[r2SCAN+rVV10] (101) surface of α-cristobalite SiO₂ with 4.9 Q³ silanols/nm², band of the O-H stretch of OH bonded to Zr (the 2nd highest in wavenumber of 3 such; one mode per cell) at the reacting site before the step Zr-O-H* + Hf(NMe2)4 → Zr-O-Hf(NMe2)3* + HNMe2 (earlier: ZrCl4 binds at O-H and loses Cl as HCl, then H2O replaces the grafted group's Cl with OH, releasing HCl (three times)), cell area 1.6 nm²: mean length of the stretching bonds = 0.960 Å, Cartesian force constant between the bond's two atoms (along the bond) = 50.8 eV/Å²
[r2SCAN+rVV10] pristine Ru(0001) slab, band of the C-C stretch of CH bonded to two C and Ru (mixed with the bend of CH bonded to two C and two Ru; the 2nd highest in wavenumber of 4 such; one mode per cell) at the reacting site after the step RuCp2 → C10H9Ru* + H* (RuCp2 dissociates at a C-H bond of a ring), cell area 1.0 nm² (remark: the product may have lower forms): mean length of the stretching bonds = 1.433 Å, Cartesian force constant between the bond's two atoms (along the bond) = 26.3 eV/Å², share of the named motion in the band = 46 %
[DFT-PBEsol] β-Si₃N₄(0001) functionalized with NH₂ at 6.0/nm² and NH at 6.0/nm², band of the symmetric N-H stretch of weakly hydrogen-bonded NH2 bonded to Hf and Si (one mode per cell) at the reacting site after the step N-H* + Hf(NMe2)4 → N-Hf(NMe2)3* + HNMe2, cell area 1.5 nm² (remark: the product may have lower forms): mean length of the stretching bonds = 1.028 Å
[r2SCAN+rVV10] hydroxylated (1̄11) face of monoclinic-phase HfO₂ with singly coordinated OH at 2.3 nm⁻² and bridging OH at 2.3 nm⁻², band of the Mo-O stretch of O bonded to two Hf and Mo (mixed with the symmetric Hf-O stretch of O bonded to two Hf and Mo; one mode per cell) at the reacting site before the step O-MoF5* + H2O → O-MoF4(OH)* + HF (earlier: MoF6 binds at O-H and loses F as HF), cell area 1.3 nm² (remark: other bonds also changed, which the equation doesn't show): mean length of the stretching bonds = 1.914 Å, Cartesian force constant between the bond's two atoms (along the bond) = 15.0 eV/Å², share of the named motion in the band = 65 %
[DFT-PBEsol] hydroxylated α-Al2O3(0001), with 15.3 bridging OH per nm², band of the C-C stretch of CH3 bonded to C (mixed with the C-C stretch of C bonded to three C and Ru; skeletal bend at Ru bonded to six C and O; the lower in wavenumber of 2 such; one mode per cell) at the reacting site after the step Ru(dmbd)(CO)3 → Ru(dmbd)(CO)2* + CO (dmbd = 2,3-dimethylbutadiene), 1.4 nm² cell (remark: the product may have lower forms): mean length of the stretching bonds = 1.497 Å
[rev-vdW-DF2] pristine Cu(111) slab, band of the C-H stretch of CH bonded to two C and Ru (5 modes per cell) at the reacting site after the step RuCp2 → Ru(C5H5)* + C5H5*, cell area 0.9 nm² (remark: the product may have lower forms): mean length of the stretching bonds = 1.089 Å
[r2SCAN+rVV10] bare Rh(111), band of the Rh-C stretch of CH2 bonded to C and Rh (one mode per cell) at the reacting site after the step ZnEt2 → ZnEt* + Et*, 1.0 nm² cell (remark: the product may have lower forms): mean length of the stretching bonds = 2.083 Å, Cartesian force constant between the bond's two atoms (along the bond) = 6.9 eV/Å²
[DFT-PBEsol] Mo(110), with half a layer of O in threefold hollows (2×1), band of the antisymmetric C-H stretch of CH3 bonded to N (3 modes per cell) at the reacting site after the step SiMe3(NMe2) → SiMe3* + NMe2*, 1.1 nm² cell (remark: the product may have lower forms): mean length of the stretching bonds = 1.107 Å
[r2SCAN+rVV10] hydroxylated m-ZrO₂(1̄11) with 4.5 bridging OH/nm², band of the O-H stretch of OH bonded to Hf and Zr (one mode per cell) at the reacting site after the step O-HfCl3* + H2O → O-HfCl2(OH)* + HCl (earlier: HfCl4 binds at O-H and loses Cl as HCl), cell area 1.3 nm² (remark: the product may have lower forms): mean length of the stretching bonds = 0.966 Å, Cartesian force constant between the bond's two atoms (along the bond) = 47.4 eV/Å²
[r2SCAN+rVV10] H-terminated Si(100)-(2×1) (one H per dimer atom), band of the C-H stretch of CH bonded to two C and Hf (8 modes per cell) at the reacting site after the step Si-H* + Hf(MeCp)2Me(OMe) → Si-Hf(MeCp)2(OMe)* + CH4, cell area 1.2 nm² (remark: the product may have lower forms): mean length of the stretching bonds = 1.081 Å, Cartesian force constant between the bond's two atoms (along the bond) = 33.4 eV/Å²
[r2SCAN+rVV10] p(2×2)-O on Ir(111) at a quarter monolayer in fcc hollows, band of the symmetric Ir-O stretch of OH bonded to two Ir (one mode per cell) at the reacting site after the step RuCp2 → C10H9Ru* + H* (RuCp2 dissociates at a C-H bond of a ring), cell area 1.0 nm² (remark: the product may have lower forms): mean length of the stretching bonds = 2.140 Å, Cartesian force constant between the bond's two atoms (along the bond) = 4.9 eV/Å²
[DFT-PBEsol] SH/H-terminated Ge(100)-(2×1) (one of each per dimer, all SH on the same side of the dimer row), band of the Ge-S stretch of S bonded to Ge and Mo (one mode per cell) at the reacting site after the step S-H* + MoO2Cl2 → S-MoO2Cl* + HCl, cell area 1.3 nm² (remark: the product may have lower forms): mean length of the stretching bonds = 2.302 Å